Crystal  Case  Method  Remark  Average ICOHP per N–Ti bond, added N bound to 1 Si and 3 Ti [eV]  Mean N-Ti bond order ICOBI for added N bonded to 1 Si and 3 Ti  Mean ICOHP(N–Si) for added N with 1 Si and 3 Ti neighbours [eV]  Mean N–Si ICOBI bond order of added N atoms bonded to 1 Si and 3 Ti
N-covered (0.6 per nm²) rearranged C54-TiSi2(001), starting from the bare surface  cell area 1.57 nm²  r²SCAN+rVV10  a rebuilt layer, which a real surface needn't reach; from a provisional projection  -3.67  0.60  -7.72  0.82